First-principles data

## a shorted capacitor of tetragonal (P4mm) BaTiO3 (001) between Ag(001) electrodes, 17 cation planes thick, ending in BaO, fcc Ag strained to fit the film, abrupt single-domain model, planes counted from the interface that the polarization points away from
r2SCAN+rVV10 results
remark: not checked against measurements
g(E$_{F}$) for cation layer 1: 0.027 per eV per cation
g(E$_{F}$) for cation layer 2: 0.0052 per eV per cation
g(E$_{F}$) for cation layer 3: 0.00014 per eV per cation
g(E$_{F}$) for cation layer 4: 0.00028 per eV per cation
g(E$_{F}$) for cation layer 5: 3.6e-06 per eV per cation
g(E$_{F}$) for cation layer 6: 2.7e-05 per eV per cation

## ZnO:Ti (P63mc, [Ti] = 2.6×10²¹ cm⁻³, 6.25% of Zn sites), periodically doped with neutral impurities, r2SCAN cell parameters from before doping, excluding SOC
LAK on r2SCAN geometries results
remark: not checked against measurements; dopant states pin the Fermi level, so the carrier count is an estimate
Ti share of the CB edge: 1.8 %
exchange splitting of the conduction band minimum (minority minus majority spin): 0.017 eV

## amorphous InGaZnO4 of low density (5.24 g/cm³), O atom (bonded to 3 In at 2.12 to 2.15 Å), defect-free, quenched sample 8
HSE06 on r2SCAN geometries results
remark: such values missed their lab check; a learned potential made the glass; the sign means little, as η is near 1
C_Q(¹⁷O): 2.35 MHz

## AlCo (space group No. 221), freestanding (110) thin film (t = 4.99 nm), 25-layer slab at 300 K, current in the [1$\bar{1}$0] direction
RPBE on rescaled PBEsol geometries results
remark: not checked against measurements
width-normalized ballistic conductance at ΔE$_{F}$ = -0.2 eV: 22.2 G₀/nm
width-normalized ballistic conductance at ΔE$_{F}$ = -0.1 eV: 22.3 G₀/nm
width-normalized ballistic conductance at ΔE$_{F}$ = +0.1 eV: 29.8 G₀/nm
width-normalized ballistic conductance at ΔE$_{F}$ = +0.2 eV: 37.7 G₀/nm

## 8-cation-layer α-Al$_{2}$O$_{3}$(01$\bar{1}$2) slab (corundum, R$\bar{3}$c) in vacuum, both surfaces with 1 × (2 F in place of one O) per 24 Å² cell each, indexed to a 4.8 Å × 4.8 Å × 13.0 Å cell
r2SCAN+rVV10 results
remark: not checked against measurements
layer-resolved ECoN averaged over both slab faces, cation layer 1 from the surface: 4.7
layer-resolved ECoN averaged over both slab faces, cation layer 2 from the surface: 5.8
layer-resolved ECoN averaged over both slab faces, cation layer 3 from the surface: 5.8
layer-resolved ECoN averaged over both slab faces, cation layer 4 from the surface: 5.8

## Ge-doped rutile TiO$_{2}$ (1 Ge replacing Ti in 8 formula units), (110) film coherently strained to RuO$_{2}$, space group Cm, axes of the ideal rutile cell with a ≤ b
PBEsol on r2SCAN+rVV10 geometries results
remark: this method missed its lab check; for one orientation of the dopants
clamped-ion permittivity ε$_{∞}$,a: 7.11
relative permittivity at optical frequencies for E ∥ b: 7.11
c-axis electronic dielectric constant: 8.07

## a-SiO$_{2}$ with an OH site density of 4.1 sites/nm², reaction O-[C5H13O2Si]* + Hf(NEtMe)4 → O-Hf(NEtMe)3* + [C5H13O2Si]NEtMe (Hf(NEtMe)4 = tetrakis(ethylmethylamido)hafnium) at a full inhibitor layer of trimethoxy(propyl)silane (bound by Si(nPr)(OMe)3 + H* → SiC5H13O2* + CH4O; 2.8 per nm²), less one molecule per cell,, A = 1.45 nm² per cell
rev-vdW-DF2//r2SCAN+rVV10 results
remark: not checked against measurements; crowded by its periodic images; one patch of a glass that a learned potential made; the slab has a lower form
activation barrier relative to the adsorbed state: 2.37 eV

## Pt$_{2}$YSi (space group No. 62), r2SCAN-optimized geometry, lattice parameters a > b > c
GGA-PBEsol results
average Fermi velocity: 3.79 ×10⁵ m/s

## Cl/Si(001)-(2×1), reaction GeH4(g) + Cl* → H* + GeH3Cl(g) (exchange with a surface group; the two bonds swap partners) at a surface Si atom, A = 2.36 nm² per surface cell
r2SCAN+rVV10 results
zero-point correction to E$_{a}$ from the adsorbed state: 0.00 eV
zero-point energy correction to the transition-state energy relative to the separated reactants: 0.02 eV
zero-point correction to E$_{ads}$ before reaction: 0.02 eV
zero-point vibrational energy (ZPVE) correction to the reaction energy between separated reactants and separated products: 0.03 eV

## beta-Ga$_{2}$O$_{3}$, cobalt atom occupying a gallium lattice site (CoGa), most favourable atomic arrangement for each defect charge
HSE results
remark: the spin is unsure; a doubtful electronic state; not checked against measurements
change in defect formation energy at -1.5% volumetric strain under hydrostatic deformation, charge state 0: -73 meV
change in defect formation energy at +1.5% volumetric strain under hydrostatic deformation, charge state 0: 60 meV
strain-induced shift in formation energy under -2% in-plane biaxial strain on (001), charge state q = 0: -147 meV
strain-induced shift in formation energy under +2% in-plane biaxial strain on (001), charge state q = 0: 116 meV
strain-induced shift in formation energy for charge state q = 0, uniaxial stress along [100], ε = -1%: -17 meV
strain-induced shift in formation energy for charge state q = 0, uniaxial stress along [100], ε = +1%: 9 meV

## bare Cu(111), reaction Hf(NEtMe)4 → C12H31HfN4* + H* (by C-H scission; Hf(NEtMe)4 = tetrakis(ethylmethylamido)hafnium) at a full inhibitor layer of butylphosphonic acid (bound by BuPO3H2 → PC4H10O3* + ½ H2; 5.4 per nm²), 1.48 nm² cell, gas at 10 Pa
transition-state theory on rev-vdW-DF2//r2SCAN+rVV10 results
remark: not checked against measurements; a surface atom is drawn up, over an unknown barrier; from a constrained structure, not a true saddle; with estimated vibrations
activation energy for reaction out of the adsorbed state from the Arrhenius equation at 250 °C: 3.65 eV
log10(k/s⁻¹) from the adsorbed state at 250 °C: -22.8
log10 of the reactive sticking coefficient at 250 °C: -39.2

## gas-phase reaction ZrCl3(OMe) → ZrCl2(OMe) + Cl
ωB97M(2)//PBE0-D3(BJ) results
remark: not checked against measurements
bond-breaking enthalpy at 298 K: 483.2 kJ mol⁻¹

## gaseous C3H8, name: propane
ωB97M-V//ωB97X-D3(BJ) results
carbon 2p content of the orbital vacated by vertical electron removal: 53 %
hydrogen 1s content of the orbital vacated by vertical electron removal: 46 %
root-mean-square orbital radius r$_{rms}$ of the electron removed by vertical ionization: 1.7 Å

## carbon solute at the Σ5 (210)[001] coincidence-site-lattice symmetric tilt boundary in bcc niobium, solute coverage of one atom per 0.98 nm²
GGA-PBEsol results
remark: the same calculation in r2SCAN missed its lab check
segregation energy from interstitial solution in bulk niobium to the energetically most favourable site (negative if bound): -0.95 eV

## hydroxylated m-ZrO$_{2}$($\bar{1}$11) with 4.5 bridging OH/nm², (cyclopentadienyl)trimethoxohafnium adsorbed, A = 1.33 nm² per cell
transition-state theory on r2SCAN+rVV10 results
remark: not checked against measurements; includes a rearrangement of the surface
Arrhenius activation energy for molecular desorption (250 °C): 3.44 eV
log10 of the prefactor of molecular desorption in s⁻¹ at 250 °C: 23.8
base-10 logarithm of the rate constant for desorption of the intact molecule in s⁻¹ at 150 °C: -17.1
base-10 logarithm of the rate constant for desorption of the intact molecule in s⁻¹ at 250 °C: -9.3
base-10 logarithm of the rate constant for desorption of the intact molecule in s⁻¹ at 350 °C: -4.0
base-10 logarithm of the rate constant for desorption of the intact molecule in s⁻¹ at 450 °C: -0.2

## reaction cyclo[C(CH2CH3)CH2CH2CHCH]* → EtCpH* + H* on Ru(0001), EtCpH: 1-ethylcyclopentadiene
harmonic transition-state theory on optB88-vdW//rev-vdW-DF2 results
remark: the same calculation in rev-vdW-DF2 missed its lab check on barriers
lg(k$_{fwd}$/s⁻¹) at 200 °C: 9.3
lg(k$_{fwd}$/s⁻¹) at 300 °C: 10.0
lg(k$_{fwd}$/s⁻¹) at 400 °C: 10.6
log10 of the reverse rate constant in s⁻¹ at 300 °C, per site at unit coverages: 6.0

## CH3 adsorbed on Rh(111) precovered with 1.3 acac per nm², 1.57 nm² cell, acac: acetylacetonate
RPBE//rev-vdW-DF2 results
remark: the same calculation in rev-vdW-DF2 missed its lab check on clean surfaces; the clean surface's cell may differ in width
weakening of adsorption relative to the clean surface (positive if weaker): 0.08 eV

## Mo native oxide, modeled as a-MoO$_{3}$ with 4.1 OH/nm², HfI4 adsorbed, at a gas pressure of 10 Pa, in a 1.46 nm² simulation cell
transition-state theory on rev-vdW-DF2//r2SCAN+rVV10 results
remark: not checked against measurements; includes a rearrangement of the surface; one patch of a glass that a learned potential made
log10 θ$_{mol}$,eq (fractional, non-reactive) at 250 °C: -3.5

## SrPtSn (space group Pnma), r2SCAN structure, axes b < a < c
r2SCAN + Boltzmann transport with a constant mean free path results
remark: not checked against measurements
transverse orbital magnetoresistance Δρ/ρ at Bλ = 100 T nm (averaged over three axes): 2.1 %
transverse orbital magnetoresistance Δρ/ρ at Bλ = 1000 T nm (averaged over three axes): 51 %
longitudinal orbital MR (three-axis average, field × mean free path = 100 T nm): 0.96 %
longitudinal orbital MR (three-axis average, field × mean free path = 1000 T nm): 19 %

## GaAs (space group No. 216), H interstitial at the Ga-core 90° Shockley partial dislocation, Burgers vector 1/6⟨112⟩, line along ⟨110⟩, glide plane (111), core structure: glide set, with the double-period reconstruction, one defect per 16.0 Å of line
HSE06 on r2SCAN geometries results
remark: the same calculation in r2SCAN missed its lab check in Si; includes the potential of a charged line, which depends on the cell
E$_{b}$ to the dislocation (q = +1, E$_{b}$ > 0 attractive): 1.56 eV

## the gas-phase ion-pair formation e⁻ + CrO2(OH)2 → CrO2(OH)⁺ + OH⁻ + e⁻
ωB97M-V//ωB97X-D3(BJ) results
remark: not checked against measurements
thermodynamic threshold (T = 0 K): 11.92 eV

## La-doped wurtzite AlN with La on 16.7% of cation sites, fully relaxed Al$_{40}$La$_{8}$N$_{48}$ supercell, one special quasi-random structure
DFT-LDA results
κ$_{⊥}$ (static, perpendicular to c, fixed strain): 11.71
clamped static relative permittivity along the c axis: 13.69

## CH$_{3}$N(ads) → CH$_{3}$(ads) + N(ads) on Si-terminated NbSi$_{2}$(10$\bar{1}$2)
r2SCAN+rVV10//rev-vdW-DF2 results
remark: not checked against measurements; the surface itself rearranges
reaction energy with each species adsorbed separately: -0.39 eV

## Si nitride Si-N scission by H$_{2}$SO$_{4}$ (Si(OH)$_{3}$-NH$_{2}$ cluster, aqueous phase), extra explicit H2O: 3, etchant: 1 mol/L, preassociated, mechanism: associative
PBE0-D3(BJ)/SMD//B3LYP-D4 results
remark: this method missed its lab check
Gibbs free energy of association of the separated reactants into the reactant complex at 25 °C: -25.8 kJ mol⁻¹
ΔG of the adduct intermediate with respect to the separate reactants at 25 °C: -37.0 kJ mol⁻¹
ΔG‡ of TS2 (Si–N scission with 2 H transfers, 25 °C) measured from the separated reactants: -7.2 kJ mol⁻¹
ΔG$_{PC}$ relative to isolated reactants (T = 25 °C): -82.1 kJ mol⁻¹

## gas-phase reaction AlMe2(dmp) → AlMe2 + dmp, dmp: 3-dimethylaminopropyl
CCSD(T)//PBE0-D3(BJ) results
remark: not checked against measurements
bond-breaking enthalpy at 298 K: 436.2 kJ mol⁻¹

## missing O atom with H added, near the boundary of amorphous HfO$_{2}$ on amorphous Al$_{2}$O$_{3}$, d$_{int}$ = 0.1 Å (in a-Al$_{2}$O$_{3}$, from interface #1)
HSE results
remark: one site in one model
spin-only total magnetic moment of the supercell, charge state +1: 0.00 Bohr magnetons
nearest-neighbour distance of the H atom (H–Hf), q = +1: 1.897 Å
IAO charge of the H atom, charge state +1: -0.33 e

## ZB Al$_{0.67}$Sc$_{0.33}$N:Be (Be on 6.25% of cation sites, compensating V_N on 2.08% of N sites), fully relaxed Al$_{29}$Sc$_{16}$Be$_{3}$N$_{47}$ supercell, one special quasi-random structure
GGA-PBEsol results
remark: not checked against measurements
unit-cell parameter a: 4.509 Å

## bare InP film surface, (110) orientation, reaction HfCl4 → HfCl3* + Cl* (dissociative adsorption), A = 1.47 nm² per surface cell
transition-state theory on rev-vdW-DF2//r2SCAN+rVV10 results
remark: r2SCAN+rVV10 missed its lab check on barriers
lg(k/s⁻¹), adsorbed state → TS, at 100 °C: 6.3
lg(k/s⁻¹), adsorbed state → TS, at 200 °C: 7.6
lg(k/s⁻¹), adsorbed state → TS, at 300 °C: 8.5
lg(k/s⁻¹), adsorbed state → TS, at 400 °C: 9.1

## •Si≡C_3 centre near the polar-face 4H-SiC/SiO$_{2}$ interface, 0.8 Å into the 4H-SiC from interface 1, the Si face, (0001), of 4H-SiC against SiO2, total charge 0, reaction: Si• + H2 → Si-H + H
r2SCAN+rVV10 results
remark: one path at one site in one model; the released atom ends up bonded, not free; the same calculation in HSE06 missed its lab check
forward activation energy: 0.87 eV
energy of the transition state relative to the final state: 2.06 eV
energy of reaction (final minus initial state): -1.19 eV

## B-doped Si$_{3}$Ge (P-4m2, 0.694% of Si sites substituted, 2.5×10²⁰ cm⁻³), ordered alloy, periodic array of neutral dopants, site beside 4 Si, at the undoped r2SCAN lattice, site symmetry -42m, no spin-orbit coupling
r²SCAN results
remark: the same calculation in HSE06 missed its lab check; another form is close in energy, and other methods may prefer it
computed energy gap change due to doping, between the band edges of host character: -0.022 eV

## gaseous N,N'-diisopropylformamidine (HiPr-fmd), C atom (bonded to H and 2 N), free molecule
RPBE ΔSCF on r2SCAN+rVV10 geometries results
C 1s photoelectron peak position on a vacuum-referenced binding-energy scale calibrated with one experimental line: 291.66 eV
C 1s binding energy shift relative to C bonded to 4 H in gas-phase CH$_{4}$: 0.82 eV

## amorphous mixed oxide of indium, gallium and zinc in the atomic proportions 10:1:1, metal with a share of the trapped electrons at interstitial H (charge -1; with two electrons trapped on metals)
HSE06 on r2SCAN geometries results
remark: such values missed their lab check, which had only other elements; a learned potential made the glass; most sites may ionize in a larger cell; some sites aren't minima in HSE06; most sites include a lasting rearrangement of the glass; most sites are probably less stable than at charge +1
average absolute ¹¹⁵In quadrupole coupling constant C_Q over 23 sites occupied by In: 241 MHz
minimum magnitude of the ¹¹⁵In quadrupolar coupling constant C_Q over 23 In sites: 112 MHz
largest absolute ¹¹⁵In quadrupole coupling constant C_Q among 23 sites where the atom is In: 406 MHz
1σ spread in the magnitude of C_Q(¹¹⁵In) across 23 In sites: 85 MHz
mean magnitude of the ¹¹⁵In quadrupolar coupling constant C_Q over the 7 sites coordinated by 3 O: 272 MHz
mean magnitude of the ¹¹⁵In quadrupolar coupling constant C_Q over the 14 sites coordinated by 4 O: 233 MHz